Computed values

| Compound | Case | Functional | Remark | Result |
|---|---|---|---|---|
| unsupported (211) nanosheet comprising 5 cationic layers of antipolar Pbca-Hf0.5Zr0.5O2 | indexed on a 10.0 × 5.2 × 5.1 Å cell, Hf and Zr in alternate planes, with 4 × (O replaced by 2 F) on each face per 90 Å² cell | r2SCAN+rVV10 | not checked against measurements | cation interlayer relaxation Δd_1,2 vs. bulk (counted from the higher-E_vac surface) 0.0 %; cation interlayer relaxation Δd_2,3 vs. bulk (counted from the higher-E_vac surface) -0.1 %; cation interlayer relaxation Δd_3,4 vs. bulk (counted from the higher-E_vac surface) -0.1 %; cation interlayer relaxation Δd_4,5 vs. bulk (counted from the higher-E_vac surface) 0.0 % |
| unsupported ultrathin film of rutile-phase GeO2 (P42/mnm) consisting of 6 cation planes parallel to (100) | 2×2 cell, with 3 HF taken up on each face per 51 Å² cell | r2SCAN+rVV10 | not checked against measurements; sensitive to the arrangement of H | cation interlayer relaxation Δd_1,2 vs. bulk (counted from the higher-E_vac surface) 0.2 %; cation interlayer relaxation Δd_2,3 vs. bulk (counted from the higher-E_vac surface) -0.1 %; cation interlayer relaxation Δd_3,4 vs. bulk (counted from the higher-E_vac surface) -0.1 %; cation interlayer relaxation Δd_4,5 vs. bulk (counted from the higher-E_vac surface) -0.1 %; cation interlayer relaxation Δd_5,6 vs. bulk (counted from the higher-E_vac surface) 0.0 % |